r2SCAN run on YSiS3 in P2_1/c finished: volume per atom = 21.4 Å^3/atom